Simulation summary

When a near-interface Mo vacancy in the amorphous SiO₂/monolayer MoS₂ stack (interface 1, 3.1 Å into the single-layer MoS₂, bonded to 6 S) is calculated with HISS (remark: one site in one model; shallow levels aren't counted; includes a wider rearrangement of the stack; the carrier is trapped on other atoms nearby; a broken-symmetry spin state), the energetically favored charge state with E_F at the top of the valence band of monolayer MoS₂ is 1 e and the equilibrium charge state (E_F at the 1L-MoS₂ CBM) is -2 e.